r²SCAN run on V4SnC2Se in P-6m2, Si substituting for C, 1 in 8 finished: a-axis length = 3.201 Å, cell parameter along the c axis = 11.98 Å, average nearest-neighbor distance at the 6-coordinate dopant site = 2.344 Å, relative change in volume per atom = 3.483 %
SevenNet-l3i5 (machine-learned potential) run on L10 CoNi finished: mean atomic volume = 10.9 Å³ per atom